Simulation summary

1. InGaZnO<sub>4</sub> in the amorphous state, O atom (bonded to 2 In and 1 Zn; 3.86 Å from the defect) at interstitial H (charge -1; as a hydroxyl; nearest metals Zn at 2.5 Å, Zn at 2.6 Å, In at 2.6 Å, In at 2.8 Å and Ga at 2.9 Å): LAK on r2SCAN geometries (remark: such values missed their lab check; a learned potential made the glass; metals trap two of the electrons, and in HSE06 such forms are almost never as stable as charge +1; includes a lasting rearrangement of the glass; the sign means little, as η is near 1) ¹⁷O C_Q 4.39 MHz